Calculated properties

HSE06 run on monoclinic TaAlO4 (C2/m) finished: calculated smallest direct band-gap energy E_g,dir = 6.11 eV
r2SCAN run on tetragonal AlBa2B4O9Cl (P4_2nm) finished: calculated electronic band gap = 4.91 eV
HSE06 run on trigonal ThSi2N2 (P-3m1) finished: calculated smallest direct band-gap energy E_g,dir = 0.23 eV, calculated band gap with SOC = 0.19 eV
r2SCAN run on tetragonal ordered Ga0.5Al0.5P (P-4m2) finished: bulk elastic modulus = 89 GPa
r2SCAN run on orthorhombic GaZnPtYb(0 0 1) slab (Pnma) (remark: on (001), nearest to Ga and Zn) finished: r²SCAN co-adsorption energy of adjacent H2 fragments = -0.68 eV
r2SCAN run on Li2Ta5Ru3Ir3Al2Sn3 (C2) finished: bulk elastic modulus = 196 GPa
r2SCAN+rVV10 run on tetragonal SnCaAs (P4/nmm) finished: formation enthalpy = -0.88 eV atom⁻¹
RPBE run on LiNiCuSn (F-43m) (remark: relaxed again to a volume 8% larger than its try's) finished: E_ads(H) from RPBE = -0.39 eV